First-principles data

Compound & Space group & Case & Method & Remark & Energy relative to the P63mc ordering [meV per atom] \\
\hline
C2 Nb1 Si1 & P3m1 & P3m1 order with 38% unlike pairs & optB88-vdW & doubtful: it includes the strain energy of another functional's geometry & -32.33 \\